When the band of the antisymmetric Si-C stretch of CH3 bonded to Si (mixed with the rock of CH3 bonded to Si; 2 modes per cell) at the reacting site after the step O-H* + SiMe3(NMe2) → O-SiMe3* + HNMe2 on OH-terminated amorphous HfO₂ (6.7 OH nm⁻²) (1.2 nm² cell) is calculated with DFT (PBEsol) (remark: not checked against measurements; one small patch, and a learned potential made the glass; the product may have lower forms), the integrated IR absorption intensity per cell, polarised along the surface normal is 0.4 km/mol.
When the aqueous cleavage of the Sn-O bond of Sn(OH)F2-OSn(OH)3 (a cluster model of SnO2) by HF with H3O⁺ (3 further explicit waters, etchant at 1 mol/L, its parts already together, a path on which the metal first binds the new group) is calculated with LC-ωPBE-D3(BJ)/SMD//B3LYP-D4 (remark: this method missed its lab check; the vibrations don't confirm a saddle; includes the metal's uptake of water; the metal may hold too few waters; forms with a further bridge, which can be much lower, were left out), the Gibbs free energy of the first transition state (Sn-F bond formation and H transfer) relative to the separated reactants at 25 °C is -107.0 kJ/mol.
When an O atom (bonded to 1 In, 1 Ga and 1 Zn; 3.28 Å from the defect) at an O vacancy holding one H (charge -1; as H on metal; the missing O was bonded to 2 In, 1 Ga and 1 Zn; nearest metals Ga at 1.8 Å, In at 2.1 Å, In at 2.2 Å, Zn at 2.2 Å and In at 3.5 Å) in non-crystalline In–Ga–Zn oxide with [In]:[Ga]:[Zn] = 5:1:3 is calculated with r2SCAN meta-GGA (remark: such values missed their lab check; a learned potential made the glass; it may ionize in a larger cell; metals trap two of the electrons, and in HSE06 such forms are almost never as stable as charge +1), the ¹⁷O QCC (C_Q) is 4.52 MHz and the asymmetry parameter η of the electric field gradient tensor is 0.22.
We ran optB88-vdW on rev-vdW-DF2 geometries on an ordered monolayer of the carboxylic acid C11H5F17O2 (R-COOH → RCOO* + ½ H2, R = 1H,1H,2H,2H-perfluorodecyl) on clean Ni(111) single-crystal surface (2.75 molecules per nm², 1 per cell) (remark: not checked against measurements) and found that its average reaction energy per adsorbate (uncoated surface and gas as reference, negative = favourable) is -1.91 eV.
When an interstitial C atom close to the interface between SiO₂ and 4H-SiC(11̄00) (1.0 Å into the amorphous SiO2 from interface 1, bonded to 1 C + 1 O at charge +2, bonded to 1 O at charge -2) is calculated with TASK (remark: one site in one model; includes a wider rearrangement of the stack; its rebonding leaves an atom further out short of a bond; the same calculation in HSE06 missed its lab check), the U_eff = E(q+1) + E(q−1) − 2E(q) at q = +1 is 1.86 eV, the U_eff = E(q+1) + E(q−1) − 2E(q) at q = 0 is 1.48 eV and the U_eff = E(q+1) + E(q−1) − 2E(q) at q = -1 is 0.42 eV.
When an N atom (bonded to 2 C, and to Ta of the surface) of intact adsorbed pyridine on amorphous Ta₂O₅ surface at a coverage of 4.7 OH per nm² (coverage 0.79 per nm²) is calculated with r2SCAN ΔSCF on r2SCAN+rVV10 geometries (remark: not checked against measurements; one small patch, and a learned potential made the glass; the surface is metastable, as it has a lower form), the core-level N 1s binding-energy shift relative to N bonded to 2 C in gaseous pyridine is -0.20 eV, the initial-state part of the N 1s shift (relative to N bonded to 2 C in gaseous pyridine) is 1.33 eV and the final-state (screening) part of the N 1s shift (relative to N bonded to 2 C in gaseous pyridine) is -1.53 eV.
We ran binary-encounter-Bethe (BEB) theory on G0W0 levels//ωB97X-D3(BJ) on gaseous AlCl(NHMe) (name: chloro(methylamido)aluminium) (remark: not checked against measurements) and found that its electron energy at the ionization cross section maximum is 66 eV.
We ran r2SCAN molecular dynamics on the recoil ejection of GeH from the surface of Ge(100)-(2×1) with one OH–H pair on every dimer, OH all on the same side of the row (kick along the outward normal to the group GeH as a whole, which has 3 Ge-Ge bonds to the surface and whose Ge lies 2.12 Å below the highest atom, 1.28 nm² cell at 0 K, one trajectory after a recoil of 8.223 eV) and found that its maximum retarding force on the recoiling GeH fragment is 4.08 eV/Å, its Δz(GeH) at peak force is 1.09 Å, its polar angle of the GeH flight direction upon escape from the surface is 29 degrees, its translational kinetic energy of GeH parallel to the surface at the moment of escape is 0.24 eV, its rovibrational kinetic energy of GeH as it clears the surface is 0.41 eV and its instantaneous kinetic energy of the substrate atoms as the GeH breaks clear is 0.59 eV.